Calculations on LaRhF6(01-12) surface (R-3) with r2SCAN yield a VBM depth below vacuum of 6.36 eV.
With phonons alone in r2SCAN, at 300 K, we obtain for Hf3GeC2 (P63/mmc) an electron λ_mfp (300 K, r2SCAN) of 9.2 nm.
Calculations on PdAu2Pb2 (C2/c) with r2SCAN yield a r2SCAN electron-phonon resistivity at room temperature in the lowest-resistivity direction of 28.18 micro-ohm cm, a resistivity anisotropy ρ_max/ρ_min (r2SCAN) of 1.30, a ρph(77 K) from Ziman's formula with r2SCAN of 7.84 micro-ohm cm, a phonon-limited (1/ρ)(dρ/dT) at room temperature from r2SCAN of 0.337 % per K, an electron transport lifetime τtr at room temperature (Drude model, r2SCAN) of 6.0 fs and a Drude plasma frequency calculated with r2SCAN of 4.95 eV.
Calculations on Pt6Cd2B (Fm-3m) with Eliashberg theory (on r2SCAN's linear response, with PBEsol's spin-orbit correction) yield a γ (r2SCAN, with SOC correction if any) of 13.42 mJ/(mol K²), an anisotropic Eliashberg Tc (r2SCAN, with any spin-orbit correction) of 0.0 K, a λep (r2SCAN, with any SOC correction) of 0.24, a r2SCAN superconducting transition temperature from isotropic Eliashberg theory including any spin-orbit correction of 0.0 K, a λ⟨ω²⟩ of 80 meV² and an ω_log (r2SCAN, with any SOC correction) of 10.2 meV.